At the DFT-r2SCAN level, Be₂SnPbPAs₃ (P1, triclinic) shows a ΔH_mix relative to Be₂Sn₂PAs₃ (C2) and Be₂Pb₂PAs₃ (C2) of 1.450 meV/atom.